Calculated properties

With RPBE//r2SCAN+rVV10, we obtain for the reaction SiCl4(g) → SiCl3* + Cl* (dissociative adsorption; the two halves go to the two atoms of one dimer) at whichever two nearby dimer atoms give the lowest path (bare Si and bare Si) on clean Si(001)-2×1 (2.36 nm² cell) (remark: not checked against measurements) a reactant adsorption energy (negative if bound) of 0.26 eV and a product energy referenced to the separated reactants of -1.60 eV.
With r2SCAN+rVV10, we obtain for the reaction O-SiMe3* + HfCl4 → O-HfCl3* + SiMe3Cl (inhibitor's displacement; following O-H* + SiMe3(NMe2) → O-SiMe3* + HNMe2; the grafted Si is bonded to one O of the surface) on α-cristobalite SiO2(101) with 4.9 single Si-OH groups per nm² (1.63 nm² simulation cell) (remark: not checked against measurements) a reactant adsorption energy (negative if bound) of -1.09 eV, an E(separated products) − E(separated reactants) of -0.27 eV, a reaction energy for the lowest-energy site found, between separated reactants and separated products of -0.35 eV, an E_rxn with the gaseous product still adsorbed, relative to the separated reactants of -0.68 eV and a product desorption energy of 0.41 eV.